- non-crystalline In-Ga oxide of metal composition In:Ga = 3:1, O atom (neighbours Ga at 1.86 Å (which has 5 O), In at 2.02 Å (4 O), In at 2.20 Å (6 O)), undefected host, quenched structure no. 7, broadening width 1 eV, energies corrected to reproduce the experimental peak in ZnO: r²SCAN with a full core hole (remark: not checked against measurements; a learned potential made the glass) O K-edge XAS peak cross-section (1st of 3 peaks) 0.74 Mb, O K-edge XANES peak height (absolute cross section, 2nd of 3 peaks) 0.73 Mb, σ_peak (O K-edge XAS, peak 3 of 3) 0.83 Mb
- amorphous InGaZnO4 (cooled at 3 K/ps), O atom (neighbours Ga at 1.82 Å (which has 4 O), Zn at 2.04 Å (4 O), In at 2.15 Å (5 O); 4.0 Å from the defect) at an O vacancy (charge 0; the missing O was bonded to 2 In and 1 Zn; nearest metals Zn at 1.6 Å, In at 1.9 Å, In at 1.9 Å, Ga at 3.3 Å and Zn at 3.6 Å), 1 eV broadening, energy scale calibrated to ZnO's measured peak: r²SCAN with a full core hole (remark: not checked against measurements; a learned potential made the glass) X-ray absorption cross section at the single peak of the oxygen K edge 0.95 Mb
- non-crystalline In-Zn oxide of metal composition In:Zn = 1:2, O atom (neighbours Zn at 2.05 Å (which has 5 O), Zn at 2.08 Å (4 O), Zn at 2.09 Å (4 O), Zn at 2.11 Å (5 O), Zn at 2.36 Å (6 O)), undefected host, quenched structure no. 3, broadening width 1 eV, energies corrected to reproduce the experimental peak in ZnO: r²SCAN with a full core hole (remark: not checked against measurements; a learned potential made the glass) O K-edge XAS peak cross-section (1st of 3 peaks) 1.45 Mb, O K-edge XANES peak height (absolute cross section, 2nd of 3 peaks) 0.65 Mb, σ_peak (O K-edge XAS, peak 3 of 3) 0.38 Mb
- amorphous In-Zn oxide (In:Zn = 5:1), O atom (neighbours In at 2.11 Å (which has 6 O), In at 2.11 Å (5 O), In at 2.22 Å (5 O), In at 2.46 Å (6 O)), defect-free, quenched sample 4, 1 eV broadening, energy scale calibrated to ZnO's measured peak: LAK with a full core hole on r²SCAN geometries (remark: not checked against measurements; a learned potential made the glass) O K-edge XAS peak cross-section (1st of 3 peaks) 1.05 Mb, O K-edge XANES peak height (absolute cross section, 2nd of 3 peaks) 0.72 Mb, σ_peak (O K-edge XAS, peak 3 of 3) 0.32 Mb
- amorphous 2:2:1 indium-gallium-zinc oxide, O atom (neighbours Zn at 1.93 Å (which has 5 O), In at 2.13 Å (5 O), In at 2.23 Å (6 O), In at 2.61 Å (6 O)), undefected host, quenched structure no. 8, broadening width 1 eV, energies corrected to reproduce the experimental peak in ZnO: LAK with a full core hole on r²SCAN geometries (remark: not checked against measurements; a learned potential made the glass) O K-edge XAS peak cross-section (1st of 5 peaks) 0.82 Mb, O K-edge XANES peak height (absolute cross section, 2nd of 5 peaks) 0.77 Mb, σ_peak (O K-edge XAS, peak 3 of 5) 0.71 Mb, σ_peak (O K-edge, peak 4 of 5) 0.51 Mb, σ_peak (O K-edge, peak 5 of 5) 0.40 Mb
- non-crystalline In-Zn oxide of metal composition In:Zn = 1:3, O atom (neighbours Zn at 1.98 Å (which has 4 O), Zn at 2.04 Å (4 O), In at 2.20 Å (6 O), In at 2.24 Å (5 O)), undefected host, quenched structure no. 6, broadening width 1 eV, energies corrected to reproduce the experimental peak in ZnO: LAK with a full core hole on r²SCAN geometries (remark: not checked against measurements; a learned potential made the glass) O K-edge XAS peak cross-section (1st of 3 peaks) 1.03 Mb, O K-edge XANES peak height (absolute cross section, 2nd of 3 peaks) 0.49 Mb, σ_peak (O K-edge XAS, peak 3 of 3) 0.45 Mb
- amorphous In-Ga-Zn oxide (In:Ga:Zn = 3:2:1), O atom (neighbours Ga at 1.86 Å (which has 4 O), In at 2.14 Å (5 O), In at 2.17 Å (5 O); 2.06 Å from the defect) at an O vacancy (charge +2; the missing O was bonded to 3 In; nearest metals In at 2.0 Å, In at 2.3 Å, In at 2.4 Å, Ga at 3.1 Å and Ga at 3.4 Å), 1 eV broadening, energy scale calibrated to ZnO's measured peak: r²SCAN with half a core hole (remark: not checked against measurements; a learned potential made the glass) O K-edge XAS peak cross-section (1st of 4 peaks) 1.01 Mb, O K-edge XANES peak height (absolute cross section, 2nd of 4 peaks) 1.01 Mb, σ_peak (O K-edge XAS, peak 3 of 4) 0.78 Mb, σ_peak (O K-edge, peak 4 of 4) 0.52 Mb
- non-crystalline Ga-Zn oxide of metal composition Ga:Zn = 2:1, O atom (neighbours Ga at 1.78 Å (which has 4 O), Ga at 1.79 Å (4 O)), undefected host, quenched structure no. 4, broadening width 1 eV, energies corrected to reproduce the experimental peak in ZnO: r²SCAN with a full core hole (remark: not checked against measurements; a learned potential made the glass) O K-edge XAS peak cross-section (1st of 4 peaks) 0.98 Mb, O K-edge XANES peak height (absolute cross section, 2nd of 4 peaks) 0.95 Mb, σ_peak (O K-edge XAS, peak 3 of 4) 0.43 Mb, σ_peak (O K-edge, peak 4 of 4) 0.45 Mb
- amorphous In-Ga oxide (In:Ga = 1:5), O atom (neighbours Ga at 1.84 Å (which has 4 O), In at 2.10 Å (6 O), In at 2.17 Å (5 O)), defect-free, quenched sample 5, 1 eV broadening, energy scale calibrated to ZnO's measured peak: r²SCAN with half a core hole (remark: not checked against measurements; a learned potential made the glass) O K-edge XAS peak cross-section (1st of 4 peaks) 0.77 Mb, O K-edge XANES peak height (absolute cross section, 2nd of 4 peaks) 0.86 Mb, σ_peak (O K-edge XAS, peak 3 of 4) 1.17 Mb, σ_peak (O K-edge, peak 4 of 4) 0.51 Mb
- non-crystalline In-Zn oxide of metal composition In:Zn = 2:1, O atom (neighbours Zn at 1.94 Å (which has 4 O), Zn at 2.05 Å (4 O), In at 2.16 Å (6 O), In at 2.33 Å (6 O)), undefected host, quenched structure no. 1, broadening width 1 eV, energies corrected to reproduce the experimental peak in ZnO: LAK with a full core hole on r²SCAN geometries (remark: not checked against measurements; a learned potential made the glass) X-ray absorption cross section at the single peak of the oxygen K edge 1.00 Mb
- amorphous 2:3:1 indium-gallium-zinc oxide, O atom (neighbours In at 2.17 Å (which has 5 O), In at 2.21 Å (6 O), In at 2.21 Å (5 O), In at 2.23 Å (6 O)), undefected host, quenched structure no. 7, broadening width 1 eV, energies corrected to reproduce the experimental peak in ZnO: LAK with a full core hole on r²SCAN geometries (remark: not checked against measurements; a learned potential made the glass) O K-edge XAS peak cross-section (1st of 3 peaks) 1.19 Mb, O K-edge XANES peak height (absolute cross section, 2nd of 3 peaks) 0.56 Mb, σ_peak (O K-edge XAS, peak 3 of 3) 0.71 Mb
- non-crystalline Ga-Zn oxide of metal composition Ga:Zn = 1:1, O atom (of a hydroxyl; neighbours Ga at 1.86 Å (which has 4 O), Zn at 1.95 Å (4 O); H at 0.973 Å; 0.97 Å from the defect) at interstitial H (charge +1; as a hydroxyl; nearest metals Ga at 2.4 Å, Zn at 2.6 Å, Zn at 2.9 Å, Ga at 3.2 Å and Zn at 3.2 Å), spectral broadening 1 eV, measured ZnO peak used as the energy calibration standard: LAK with a full core hole on r²SCAN geometries (remark: not checked against measurements; a learned potential made the glass; includes a lasting rearrangement of the glass) O K-edge XAS peak cross-section (1st of 2 peaks) 1.49 Mb, O K-edge XANES peak height (absolute cross section, 2nd of 2 peaks) 0.43 Mb
- amorphous In-Ga-Zn oxide (In:Ga:Zn = 2:1:3), O atom (neighbours Ga at 1.85 Å (which has 4 O), In at 2.22 Å (5 O), In at 2.34 Å (6 O)), defect-free, quenched sample 1, 1 eV broadening, energy scale calibrated to ZnO's measured peak: r²SCAN with half a core hole (remark: not checked against measurements; a learned potential made the glass) O K-edge XAS peak cross-section (1st of 3 peaks) 0.88 Mb, O K-edge XANES peak height (absolute cross section, 2nd of 3 peaks) 0.95 Mb, σ_peak (O K-edge XAS, peak 3 of 3) 1.21 Mb
- non-crystalline In-Zn oxide of metal composition In:Zn = 1:1, O atom (neighbours Zn at 1.95 Å (which has 4 O), Zn at 1.98 Å (4 O), In at 2.17 Å (5 O), In at 2.21 Å (6 O)), undefected host, quenched structure no. 7, broadening width 1 eV, energies corrected to reproduce the experimental peak in ZnO: r²SCAN with a full core hole (remark: not checked against measurements; a learned potential made the glass) O K-edge XAS peak cross-section (1st of 2 peaks) 0.93 Mb, O K-edge XANES peak height (absolute cross section, 2nd of 2 peaks) 1.02 Mb
- non-crystalline Ga-Zn oxide of metal composition Ga:Zn = 5:1, O atom (neighbours Ga at 1.84 Å (which has 4 O), Ga at 1.88 Å (5 O), Ga at 1.94 Å (4 O)), undefected host, quenched structure no. 1, broadening width 1 eV, energies corrected to reproduce the experimental peak in ZnO: LAK with a full core hole on r²SCAN geometries (remark: not checked against measurements; a learned potential made the glass) O K-edge XAS peak cross-section (1st of 3 peaks) 1.30 Mb, O K-edge XANES peak height (absolute cross section, 2nd of 3 peaks) 0.93 Mb, σ_peak (O K-edge XAS, peak 3 of 3) 0.90 Mb
- amorphous 1:4:1 indium-gallium-zinc oxide, O atom (neighbours Ga at 1.83 Å (which has 4 O), Ga at 1.83 Å (4 O), Zn at 1.90 Å (4 O)), undefected host, quenched structure no. 1, broadening width 1 eV, energies corrected to reproduce the experimental peak in ZnO: LAK with a full core hole on r²SCAN geometries (remark: not checked against measurements; a learned potential made the glass) O K-edge XAS peak cross-section (1st of 3 peaks) 1.53 Mb, O K-edge XANES peak height (absolute cross section, 2nd of 3 peaks) 1.01 Mb, σ_peak (O K-edge XAS, peak 3 of 3) 0.37 Mb